AlLaO3 (100) (I4/mcm), 5.4 Å thick film by SevenNet-0 (machine-learned potential) -> surface energy per unit area 1.05 J m-2